Computed values

formula & symmetry & system & functional & work function Φ [eV] \\
\hline
tetragonal Ni$_4$Ti (110) & I4/m & 7.9 Å film & HSE06 & 4.18 \\
hexagonal AlZn$_3$V$_3$ (0001) & P6$_3$/m & 10.9 Å film & GAM & 4.34 \\